Computed values

crystal  space group  method  remark  energy of mixing from In4NP2As and Ga4NP2As in the Pmm2 structure [meV/atom]
monoclinic In₃GaNP₂As  Pm, #6  optB88-vdW  doubtful: it includes the strain energy of another functional's geometry  1.176
In2Ga2NP2As  Pmm2  optB88-vdW  doubtful: it includes the strain energy of another functional's geometry  42.86